DFT-PBEsol predicts that Li2AlGa2As (P3m1) (+3% (10-10) biaxial strain, out-of-plane dimension fixed) has a near-Fermi-level density of states (DOS, window half-width ≈ 0.2 eV) of 0.215 states/eV per atom and a half-trace of the in-plane stress tensor (compression negative) of 3.163 GPa.
DFT-PBEsol gives Pt3PdGe2Si2 (Pm) (uniaxial strain ε = +0.8% along [100]) a near-Fermi-level density of states (DOS, window half-width ≈ 0.2 eV) of 0.247 states/eV per atom, an E(ε) − E(0) of 0.439 meV/atom and a stress along the uniaxial loading direction (positive for tension) of 1.218 GPa.
rev-vdW-DF2 predicts that VWN2 (Pmn2_1) (under biaxial strain of +4.5% in the (001) plane) has a near-Fermi-level density of states (DOS, window half-width ≈ 0.2 eV) of 0.674 states/eV per atom.
revPBE gives LaInPb (I4_1md) a near-Fermi-level density of states (DOS, window half-width ≈ 0.2 eV) of 0.643 states/eV per atom.